r²SCAN run on orthorhombic HfFeB4 in Cmmm, no. 65 finished: ΔH_f = -0.61 eV per atom
MACE-MPA-0 (machine-learned potential) run on trigonal BaAlAsPO8 in P3m1, no. 156 finished: ΔH_f = -2.36 eV per atom